DFT results

Calculations on the mean spectrum of 8 random O atoms in amorphous InGaO_x (In/Ga = 1/5) (pristine structure from quench run 5, 1 eV line broadening, absolute energy scale set by the measured peak of ZnO) with r2SCAN with half a core hole (remark: not checked against measurements; a learned potential made the glass) yield an O K-edge absorption cross section at the 1st of 2 peaks of 1.02 Mb and an O K-edge absorption cross section at the 2nd of 2 peaks of 1.00 Mb. With LAK with a full core hole on r2SCAN geometries, we obtain for an O atom (neighbours Ga at 1.88 Å (which has 4 O), In at 2.08 Å (5 O), Zn at 2.28 Å (5 O), In at 2.36 Å (6 O)) in amorphous phase of InGaZnO4 (270 K/ps quench) (pristine structure from quench run 7, 1 eV line broadening, absolute energy scale set by the measured peak of ZnO) (remark: not checked against measurements; a learned potential made the glass) an O K-edge absorption cross section at the 1st of 3 peaks of 1.05 Mb, an O K-edge absorption cross section at the 2nd of 3 peaks of 0.71 Mb and a σ_abs at the 3rd of 3 O K-edge peaks of 0.54 Mb.